{"formula": "the reaction H2* + Cl* → HCl* + H* on Al/Sc-terminated Al3Sc(111)", "xc": "harmonic transition-state theory on r2SCAN+rVV10//rev-vdW-DF2", "remark": "the same calculation in rev-vdW-DF2 missed its lab check on barriers", "log₁₀(k1/s⁻¹), forward step, per site with θ = 1 for each adsorbed reactant, T = 200 °C": -1.0, "log₁₀(k1/s⁻¹), forward step, per site with θ = 1 for each adsorbed reactant, T = 300 °C": 1.3, "log₁₀(k1/s⁻¹), forward step, per site with θ = 1 for each adsorbed reactant, T = 400 °C": 2.9, "log10(k_rev/s⁻¹) at 300 °C, per site at unit coverages": 10.8}
{"formula": "reaction Al(N(CH3)2)3* → Al(N(CH3)2)2* + N(CH3)2* on Al-terminated Al3Ta(110)", "xc": "harmonic transition-state theory on RPBE//rev-vdW-DF2", "base-10 logarithm of the forward reaction rate constant in s⁻¹ at 200 °C": 4.5, "base-10 logarithm of the forward reaction rate constant in s⁻¹ at 300 °C": 6.0, "base-10 logarithm of the forward reaction rate constant in s⁻¹ at 400 °C": 7.0, "log10(k_rev/s⁻¹) at 300 °C, per site at unit coverages": 3.0, "log10 of the reaction probability per gas-surface collision at 300 °C": -4.3}
{"formula": "reaction of adsorbed TaCl2 with adsorbed H to form adsorbed TaCl and HCl on the N-terminated (10-11) surface of ε-TaN", "xc": "harmonic transition-state theory on r2SCAN+rVV10//rev-vdW-DF2", "remark": "the same calculation in rev-vdW-DF2 missed its lab check on barriers; freeing the products takes more than this barrier; probably too high; only an estimate, as no saddle converged; a reactant or product has no intact minimum", "log₁₀(k1/s⁻¹), forward step, per site with θ = 1 for each adsorbed reactant, T = 200 °C": -18.2, "log₁₀(k1/s⁻¹), forward step, per site with θ = 1 for each adsorbed reactant, T = 300 °C": -12.2, "log₁₀(k1/s⁻¹), forward step, per site with θ = 1 for each adsorbed reactant, T = 400 °C": -8.1}
{"formula": "surface reaction CH3NCH_ads → CH3_ads + HCN_ads at the Si/Ti-terminated (0001) surface of Ti5Si3", "xc": "harmonic transition-state theory on optB88-vdW//rev-vdW-DF2", "remark": "the same calculation in rev-vdW-DF2 missed its lab check on barriers; the program warned about an electronic state", "base-10 logarithm of the forward reaction rate constant in s⁻¹ at 200 °C": 3.5, "base-10 logarithm of the forward reaction rate constant in s⁻¹ at 300 °C": 5.4, "base-10 logarithm of the forward reaction rate constant in s⁻¹ at 400 °C": 6.7}
{"formula": "reaction Ir(CH3C(O)CHC(CH2)O)* → Ir* + CH3C(O)CHC(CH2)O* on Si-terminated IrSi(011) (axes b < a < c)", "xc": "harmonic transition-state theory on RPBE//rev-vdW-DF2", "remark": "the surface itself rearranges; the barrier may be too low, as DFT didn't follow the whole path; DFT didn't follow the whole path", "base-10 logarithm of the forward reaction rate constant in s⁻¹ at 200 °C": 3.9, "base-10 logarithm of the forward reaction rate constant in s⁻¹ at 300 °C": 5.5, "base-10 logarithm of the forward reaction rate constant in s⁻¹ at 400 °C": 6.6, "log10(k_rev/s⁻¹) at 300 °C, per site at unit coverages": 8.4}
{"formula": "the reaction CH3OH* + Cl* → CH3O* + HCl* on Ir(111)", "xc": "harmonic transition-state theory on RPBE//rev-vdW-DF2", "log₁₀(k1/s⁻¹), forward step, per site with θ = 1 for each adsorbed reactant, T = 200 °C": 0.9, "log₁₀(k1/s⁻¹), forward step, per site with θ = 1 for each adsorbed reactant, T = 300 °C": 3.1, "log₁₀(k1/s⁻¹), forward step, per site with θ = 1 for each adsorbed reactant, T = 400 °C": 4.7, "log10(k_rev/s⁻¹) at 300 °C, per site at unit coverages": 12.4}
{"formula": "reaction Ru(tmm)(CO)3* → Ru(CH2C(CH)CH2)(CO)3* + H* on Ru/Si-terminated CsCl-type RuSi(110) precovered with 2.4 tmm per nm²", "case": "1.7 nm² cell, tmm: trimethylenemethane", "xc": "harmonic transition-state theory on r2SCAN+rVV10//rev-vdW-DF2", "remark": "the same calculation in rev-vdW-DF2 missed its lab check on clean surfaces' barriers; may be too fast, as any rise to the separated fragments isn't counted", "base-10 logarithm of the forward reaction rate constant in s⁻¹ at 200 °C": 1.1, "base-10 logarithm of the forward reaction rate constant in s⁻¹ at 300 °C": 3.0, "base-10 logarithm of the forward reaction rate constant in s⁻¹ at 400 °C": 4.4, "base-10 logarithm of the reaction probability per incident gas molecule at 300 °C, if not blocked by the layer": -8.7}
{"formula": "elementary step *Al(CH3)2 + *WF6 → *Al(CH3)2F + *WF5 on the W(110) surface", "xc": "harmonic transition-state theory on rev-vdW-DF2", "remark": "this method missed its lab check on barriers; an adsorbed state has a lower form, perhaps behind a barrier; only an estimate, as no saddle converged", "log₁₀(k1/s⁻¹), forward step, per site with θ = 1 for each adsorbed reactant, T = 200 °C": 12.4, "log₁₀(k1/s⁻¹), forward step, per site with θ = 1 for each adsorbed reactant, T = 300 °C": 12.2, "log₁₀(k1/s⁻¹), forward step, per site with θ = 1 for each adsorbed reactant, T = 400 °C": 12.0}
{"formula": "the reaction SiCl2OH* → SiCl2* + OH* on Si-terminated tetragonal MoSi2(112)", "xc": "harmonic transition-state theory on RPBE//rev-vdW-DF2", "base-10 logarithm of the forward reaction rate constant in s⁻¹ at 200 °C": 12.6, "base-10 logarithm of the forward reaction rate constant in s⁻¹ at 300 °C": 12.7, "base-10 logarithm of the forward reaction rate constant in s⁻¹ at 400 °C": 12.7, "log10(k_rev/s⁻¹) at 300 °C, per site at unit coverages": 9.3}
{"formula": "reaction Ti(HN(CH3)2)(N(CH3)2)2Cp(NH)* → Ti(N(CH3)2)2Cp(NH)* + HN(CH3)2* on N/Ti-terminated TiN(100)", "xc": "harmonic transition-state theory on optB88-vdW//rev-vdW-DF2", "remark": "the same calculation in rev-vdW-DF2 missed its lab check on barriers; the barrier may be far too high, as the path may not begin at the reactant's lowest pose", "base-10 logarithm of the forward reaction rate constant in s⁻¹ at 200 °C": -0.1, "base-10 logarithm of the forward reaction rate constant in s⁻¹ at 300 °C": 2.5, "base-10 logarithm of the forward reaction rate constant in s⁻¹ at 400 °C": 4.3, "log10(k_rev/s⁻¹) at 300 °C, per site at unit coverages": -3.0}
{"formula": "bond scission HCOOH(a) → CHOH(a) + O(a) on Ru(0001) with an ethylbenzene adlayer of 1.3 molecules/nm²", "case": "1.59 nm² cell, PhEt: ethylbenzene", "xc": "harmonic transition-state theory on optB88-vdW//rev-vdW-DF2", "remark": "the same calculation in rev-vdW-DF2 missed its lab check on clean surfaces' barriers", "base-10 logarithm of the forward reaction rate constant in s⁻¹ at 200 °C": 6.4, "base-10 logarithm of the forward reaction rate constant in s⁻¹ at 300 °C": 7.3, "base-10 logarithm of the forward reaction rate constant in s⁻¹ at 400 °C": 8.0}
{"formula": "the reaction Al(CH3CH(CH2)CH3)2Cl* → Al(CH3CH(CH2)CH3)2* + Cl* on Al/Ir-terminated IrAl(110)", "xc": "harmonic transition-state theory on optB88-vdW//rev-vdW-DF2", "remark": "the same calculation in rev-vdW-DF2 missed its lab check on barriers; an adsorbate has partly split; the saddle has no imaginary mode on a rigid slab; the saddle is mainly another motion than the bond's breaking", "base-10 logarithm of the forward reaction rate constant in s⁻¹ at 200 °C": 10.3, "base-10 logarithm of the forward reaction rate constant in s⁻¹ at 300 °C": 10.7, "base-10 logarithm of the forward reaction rate constant in s⁻¹ at 400 °C": 10.9}
{"formula": "the reaction Ni(CH3NC(CH3)NCH2)(Me-amd)* → Ni(Me-amd)* + CH3NC(CH3)NCH2* on Al/Ni-terminated NiAl(110)", "case": "Me-amd: N,N'-dimethylacetamidinate", "xc": "harmonic transition-state theory on rev-vdW-DF2", "remark": "this method missed its lab check on barriers", "base-10 logarithm of the forward reaction rate constant in s⁻¹ at 200 °C": 10.2, "base-10 logarithm of the forward reaction rate constant in s⁻¹ at 300 °C": 10.8, "base-10 logarithm of the forward reaction rate constant in s⁻¹ at 400 °C": 11.3, "log10(k_rev/s⁻¹) at 300 °C, per site at unit coverages": 8.7}
{"formula": "surface reaction HCHO* → HCO* + H* on the Si-terminated MnP-type RhSi(011) surface (axes b < a < c)", "xc": "harmonic transition-state theory on RPBE//rev-vdW-DF2", "base-10 logarithm of the forward reaction rate constant in s⁻¹ at 200 °C": 3.8, "base-10 logarithm of the forward reaction rate constant in s⁻¹ at 300 °C": 5.4, "base-10 logarithm of the forward reaction rate constant in s⁻¹ at 400 °C": 6.5, "log10(k_rev/s⁻¹) at 300 °C, per site at unit coverages": 8.0, "log10 of the reaction probability per gas-surface collision at 300 °C": -4.2}
{"formula": "reaction Al(Me-amd)(CH3)* → Al(Me-amd)* + CH3* on Al-terminated RuAl(100)", "case": "Me-amd: N,N'-dimethylacetamidinate", "xc": "harmonic transition-state theory on rev-vdW-DF2", "remark": "this method missed its lab check on barriers", "base-10 logarithm of the forward reaction rate constant in s⁻¹ at 200 °C": 1.6, "base-10 logarithm of the forward reaction rate constant in s⁻¹ at 300 °C": 3.7, "base-10 logarithm of the forward reaction rate constant in s⁻¹ at 400 °C": 5.2, "log10(k_rev/s⁻¹) at 300 °C, per site at unit coverages": 6.3}
{"formula": "elementary step MoCl5* + B* → MoCl4* + BCl* on Mo(110)", "xc": "harmonic transition-state theory on optB88-vdW//rev-vdW-DF2", "remark": "the same calculation in rev-vdW-DF2 missed its lab check on barriers; a lower path, on which other bonds change too, may exist; only an estimate, as no saddle converged", "log₁₀(k1/s⁻¹), forward step, per site with θ = 1 for each adsorbed reactant, T = 200 °C": 6.1, "log₁₀(k1/s⁻¹), forward step, per site with θ = 1 for each adsorbed reactant, T = 300 °C": 7.4, "log₁₀(k1/s⁻¹), forward step, per site with θ = 1 for each adsorbed reactant, T = 400 °C": 8.2, "log10(k_rev/s⁻¹) at 300 °C, per site at unit coverages": 0.1}